TS2 of H2O2-mediated oxidation of the Ge-Si bond in the Ge(SiH3)(OH)2-SiH3 cluster (SiGe model) in aqueous solution (no further explicit waters, etchant at 1 mol/L, multistep oxidation; at this point: Si-O forms and Ge-O breaks) was studied in ωB97M-V/SMD//B3LYP-D4, where its Wiberg bond order (WBO) of the germanium–silicon bond to the leaving group equals 0.92, its central Ge atomic charge (IAO) equals 0.80 e and its charge of the departing Si atom in the intrinsic atomic orbital basis equals 0.53 e.